DFT results

Formula & Space group & Theory & Formation energy from the elements [eV per atom] \\
\hline
Ca2OSe & No. 47 & r²SCAN & -2.66 \\
NaLaTi2O6 & R32 & HSE & -3.16 \\
Sm5Sr16K3As2S22 & No. 12 & r2SCAN+rVV10 & -2.33 \\
Ga4Au2NiGe2 & No. 164 & GGA-PBEsol & -0.21 \\